r2SCAN+rVV10 predicts that KHCl₂ (#140) has a dE_g/dP of 214 meV/GPa, a calculated band gap volume deformation potential of -3.88 eV, a calculated derivative of the smallest direct gap with respect to ln V of -3.83 eV and a bulk modulus under hydrostatic loading of 18.1 GPa.

DFT-r2SCAN predicts that Ca2Au3Ga2 (Cmcm) has a D(EF) with spin-orbit interaction of 0.37 per eV per atom.

DFT-r2SCAN predicts that Ba3Sr2Ag2 (C2/m) has a modulus of rigidity of 7.1 GPa, a modulus of elasticity in tension of 18.0 GPa, a Poisson's ratio of 0.27, a volumetric mass density of 4.17 g/cm³, a bulk modulus under hydrostatic loading of 12.3 GPa and an elastic anisotropy index Aᵁ of 0.84.

DFT-r2SCAN gives ScIn (#123) a ratio of absorption cross-section to particle volume for a small sphere suspended in water at wavelengths of 400 to 700 nm of 14 μm²/μm³ and a ratio of absorption cross-section to particle volume for a small sphere suspended in water at wavelengths of 700 to 1350 nm of 7.4 μm²/μm³.

DFT-r2SCAN predicts that Ta₈Mn (#139) has an average manganese spin moment with its induced spin polarisation included of 1.77 μ_B.

DFT-r2SCAN gives LaCu₃Zn₂ (#65) an interband ε2 at 0.5 eV of 96, an interband ε2 at 0.75 eV of 72, an interband ε2 at 1 eV of 48, an interband ε2 at 1.25 eV of 30, an interband ε2 at 1.5 eV of 23 and an interband ε2 at 2 eV of 8.9.

r2SCAN+rVV10 gives Cs3Sc3NpSe8 (R-3m) a shortest Sc–Se distance of 2.73 Å, a shortest Np–Se distance of 2.82 Å and a shortest Cs–Se distance of 3.56 Å.

r2SCAN+rVV10 shifted to the HSE06 gap predicts that Cs₅I₄Cl (#71) has a direct absorption edge (α = 1 μm⁻¹) of 5.02 eV, a calculated excess of the optical onset over the energy gap of 0.05 eV, a direct absorption edge (α = 10 μm⁻¹) of 5.47 eV, a direct absorption coefficient at 589 nm of 0.00 per μm and a theoretical maximum power conversion efficiency of a 0.5 μm thick solar cell from direct absorption of 0.0 %.

r2SCAN+rVV10 gives LiTl₃Zr₂Se₆ (#12) a shortest Zr–Se distance of 2.69 Å, a shortest Li–Se distance of 2.77 Å and a shortest Tl–Se distance of 3.19 Å.

DFT-r2SCAN predicts that NaSi₃As₃ (#55) has a number of 3p electrons per silicon atom in filled states of 2.6, a number of 4s electrons per arsenic atom in filled states of 1.6, an arsenic 4s band centre (filled states only, valence band top at zero) of -10.21 eV, a number of 4p electrons per arsenic atom in filled states of 3.7 and an arsenic 4p band centre (filled states only, valence band top at zero) of -2.56 eV.

r2SCAN+rVV10 predicts that Y₆SnSi₂Te₃ (#12) has a real permittivity ε′ at 633 nm of 5.3 and an imaginary part of the dielectric constant at a wavelength of 633 nm of 11.

DFT-r2SCAN predicts that Sc₂TiIr₅B₂ (#127) has a D(EF) of 0.24 per eV per atom.

DFT-HSE06 gives C₆H₁₁N₃ (#15) a calculated Eg of 5.37 eV.

DFT-r2SCAN gives Hf₄Cu₂In₅ (#10) a Hf 5d contribution to N(EF) in states per eV per Hf atom of 0.99, a Cu 3d contribution to N(EF) in states per eV per Cu atom of 0.20, an In 5s contribution to N(EF) in states per eV per In atom of 0.032 and an In 5p contribution to N(EF) in states per eV per In atom of 0.22.

DFT-r2SCAN predicts that Cr₂Al₃ (#213) has a Cr 3d contribution to N(EF) in states per eV per Cr atom of 0.47 and an Al 3p contribution to N(EF) in states per eV per Al atom of 0.14.

DFT-r2SCAN gives Ca₂CuAuSb₂ (#6) an average volume of calcium atoms by Bader partitioning of 13.7 Å^3, an average volume of copper atoms by Bader partitioning of 18.7 Å^3, an average volume of gold atoms by Bader partitioning of 27.9 Å^3 and an average volume of antimony atoms by Bader partitioning of 36.2 Å^3.